We ran PET-OMAD-S (machine-learned potential) on the (010) surface of W2MoGe2Si4 in Imm2 (9.8 Å film) and found that its surface formation energy is 2.4 J/m^2. When Ta substituting for W in tetragonal WSi2 in I4/mmm (under -3.6% of biaxial strain in the (001) plane, 1 in 9) is calculated with DFT-LDA (remark: doubtful: it includes the strain energy of another functional's geometry), the substitution energy E_sub is -0.2 eV.